| Compound | Case | Theory | Remark | Shortest bond length Ir-Ir [Å] | Longest bond length Ir-Ir [Å] | Bond length Ir-Al (to the adsorbate) [Å] |
|---|---|---|---|---|---|---|
| bare Ir(111) surface | surface Ir atom (bonded to 9 Ir, and to Al of the adsorbate; level with the adsorbate-free surface's top heavy atom) beside intact adsorbed AlMe2Cl, surface coverage 0.98 nm⁻² | r2SCAN+rVV10 | partly dissociated, with a bond stretched by over 18% | 2.65 | 2.82 | 2.46 |